| Compound | Symmetry | Theory | Remark | Mixing enthalpy with respect to Imma Ca3GeO and Imma Mg3GeO [meV/atom] |
|---|---|---|---|---|
| CaGe2Mg5O2 | #44 | rev-vdW-DF2 | doubtful: it includes the strain energy of another functional's geometry | 20.87 |
| Ca3Ge2Mg3O2 | #42 | MACE-MPA-0 (machine-learned potential) | doubtful | -5.971 |